Computed values

cyclo[CH2CH2CH2CH2CH2CH2CH2CH2] on the Al/Cu-terminated θ-CuAl2(101) surface by rev-vdW-DF2 => longest C–C bond in the adsorbed species 1.54 Å